Calculated properties

Ag<sub>2</sub>BaTe<sub>2</sub> in No. 62 was studied in r2SCAN+rVV10, where its net magnetic moment equals 0.00 μB per atom.
Within r2SCAN+rVV10, ScZnNaTe<sub>3</sub> in No. 63 is found to have a net magnetic moment of 0.00 μB per atom.
Within r2SCAN, BaRb<sub>2</sub>F<sub>4</sub> in No. 122 is found to have a net magnetic moment of 0.00 μB per atom.
RhMgNaH<sub>6</sub> in No. 216 was studied in r2SCAN, where its net magnetic moment equals 0.00 μB per atom.
ordered Hf<sub>0.5</sub>Ti<sub>0.5</sub>N in No. 166 was studied in r2SCAN, where its net magnetic moment equals 0.00 μB per atom.
Within r2SCAN, LuNaGe in No. 216 is found to have a net magnetic moment of 0.00 μB per atom.
PdIrO4 in P2/m was studied in r2SCAN, where its net magnetic moment equals 0.00 μB per atom.
WTl<sub>2</sub>O<sub>4</sub> in No. 216 was studied in r2SCAN+rVV10, where its net magnetic moment equals 0.00 μB per atom.
Ni3Si7 in Im-3m was studied in r2SCAN, where its net magnetic moment equals 0.00 μB per atom.
Within r2SCAN, pyrochlore Zr<sub>2</sub>Ho<sub>2</sub>O<sub>7</sub> (remark: 4f moments left out) is found to have a net magnetic moment of 0.00 μB per atom.
RhBO3 in C2/c was studied in r2SCAN, where its net magnetic moment equals 0.00 μB per atom.
Within r2SCAN, ZrTlS<sub>2</sub> in No. 194 is found to have a net magnetic moment of 0.00 μB per atom.
Within r2SCAN, Co<sub>4</sub>LaB<sub>4</sub> in No. 86 is found to have a net magnetic moment of 0.33 μB per atom.
ordered K<sub>0.5</sub>Na<sub>0.5</sub>SnI<sub>3</sub> in No. 146 was studied in r2SCAN, where its net magnetic moment equals 0.00 μB per atom.
AlIrLi<sub>2</sub> in No. 216 was studied in PBE, where its net magnetic moment equals 0.00 μB per atom.
double perovskite ScSr<sub>2</sub>SbO<sub>6</sub> in No. 14 was studied in r2SCAN, where its net magnetic moment equals 0.00 μB per atom.
Ca<sub>3</sub>Na<sub>7</sub>K<sub>2</sub>O<sub>4</sub> in No. 166 was studied in r2SCAN, where its net magnetic moment equals 0.00 μB per atom.
rock-salt YP in Fm-3m was studied in r2SCAN, where its net magnetic moment equals 0.00 μB per atom.
YHSe in No. 187 was studied in r2SCAN, where its net magnetic moment equals 0.00 μB per atom.
Within r2SCAN, HfCaLi<sub>2</sub>F<sub>8</sub> in No. 82 is found to have a net magnetic moment of 0.00 μB per atom.
Within r2SCAN, YMg2Ni in Cmcm is found to have a net magnetic moment of 0.00 μB per atom.
Ga<sub>2</sub>MgAs<sub>3</sub>H<sub>3</sub>Se in No. 36 was studied in r2SCAN, where its net magnetic moment equals 0.00 μB per atom.
SrN<sub>2</sub> in No. 139 was studied in rev-vdW-DF2, where its net magnetic moment equals 0.00 μB per atom.
ordered Zr<sub>0.5</sub>Ti<sub>1.5</sub>As in No. 107 was studied in PBEsol, where its net magnetic moment equals 0.00 μB per atom.
Within r2SCAN+U, Co<sub>2</sub>Cu<sub>3</sub>Li<sub>5</sub>O<sub>10</sub> in No. 166 (remark: the magnetic order is undecided) is found to have a net magnetic moment of 0.10 μB per atom.
ordered In<sub>0.25</sub>Ga<sub>0.5</sub>Al<sub>0.25</sub>Se in No. 156 was studied in rev-vdW-DF2, where its net magnetic moment equals 0.00 μB per atom.
Within r2SCAN, SrTl<sub>2</sub>F<sub>4</sub> in No. 164 is found to have a net magnetic moment of 0.00 μB per atom.
CsIClF in No. 160 was studied in r2SCAN, where its net magnetic moment equals 0.00 μB per atom.
Within r2SCAN, CsRb<sub>2</sub>TaO<sub>8</sub> in No. 121 is found to have a net magnetic moment of 0.00 μB per atom.
Within r2SCAN+D4, CdF<sub>2</sub>·2H<sub>2</sub>O in No. 12 is found to have a net magnetic moment of 0.00 μB per atom.
Within r2SCAN+rVV10, Cs2Hf2O5 in C2/m is found to have a net magnetic moment of 0.00 μB per atom.
Bi<sub>2</sub>AgY in No. 129 was studied in r2SCAN, where its net magnetic moment equals 0.00 μB per atom.